Computed values

r²SCAN gives a neutral Ta monovacancy (V_Ta) (site 1 of 2) in Mo1 P4 Ta2 W1 (Amm2) (24-atom host supercell) a mean radial displacement of the defect's first coordination shell (positive outward) of -0.063 angstrom and a max. displacement of host atoms of 0.081 angstrom.
PBE+D3(BJ) gives a neutral S vacancy in ZrS2 (P-3m1) (under -4.5% of biaxial strain in the (0001) plane, 27-atom cell) a mean radial displacement of the defect's first coordination shell (positive outward) of 0.252 angstrom and a max. displacement of host atoms of 0.261 angstrom.
GGA-PBEsol gives a neutral Ba monovacancy (V_Ba) in Ba2 O6 Sn1 Ti1 (Amm2) (30-atom host supercell) a mean radial displacement of the defect's first coordination shell (positive outward) of 0.064 angstrom and a max. displacement of host atoms of 0.115 angstrom.
GGA-PBEsol predicts that a neutral Al vacancy in Al2S3 (R-3c) (30-atom cell) has a mean radial displacement of the defect's first coordination shell (positive outward) of 0.007 angstrom and a max. displacement of host atoms of 0.164 angstrom.
GGA-PBEsol predicts that a neutral Ti-on-Hf antisite in HfTi2 (P-3m1) (24-atom cell) has a mean radial displacement of the defect's first coordination shell (positive outward) of -0.021 angstrom and a max. displacement of host atoms of 0.043 angstrom.
r²SCAN gives a neutral Ge monovacancy (V_Ge) (5-fold site) in Ge3 Hf3 N8 (Imm2) (28-atom host supercell) a mean radial displacement of the defect's first coordination shell (positive outward) of 0.559 angstrom and a max. displacement of host atoms of 0.742 angstrom.
GGA-PBEsol predicts that neutral Ge on the Si site (Ge_Si) in Ge4 Si1 Sn1 (Imm2) (30-atom host supercell) has a mean radial displacement of the defect's first coordination shell (positive outward) of 0.038 angstrom and a max. displacement of host atoms of 0.039 angstrom.
GGA-PBEsol gives a neutral Si monovacancy (V_Si) (next to 5 Ge, 4 Mo and 1 W) in Ge2 Mo1 Si2 W1 (P4mm) (24-atom host supercell) a mean radial displacement of the defect's first coordination shell (positive outward) of -0.033 angstrom and a max. displacement of host atoms of 0.195 angstrom.